- ferroelectric orthorhombic (Pca2_1) ZrO$_2$(001) sandwiched between short-circuited Si-terminated CoSi$_2$(001) electrodes, 8 cation planes thick, fluorite-type CoSi2 strained to fit the film, abrupt single-domain model, polarization counted from cubic fluorite: LDA on r2SCAN+rVV10 geometries (remark: not checked against measurements) out-of-plane electric field in the film (negative when opposite to the polarization) 0.4 MV/cm
- the reaction Al(hfac)Cl2* → AlCl2* + hfac* on Al/Cu-terminated θ-CuAl2(101), hfac: hexafluoroacetylacetonate: harmonic transition-state theory on rev-vdW-DF2 (remark: this method missed its lab check on barriers; the surface itself rearranges; DFT didn't follow the whole path) log₁₀ of the forward rate constant k$_f$ (s⁻¹) at 200 °C 3.0, log₁₀ of the forward rate constant k$_f$ (s⁻¹) at 300 °C 4.7, log₁₀ of the forward rate constant k$_f$ (s⁻¹) at 400 °C 6.0, log10 of the reverse reaction rate per site in s⁻¹ at unit coverages and 300 °C 7.7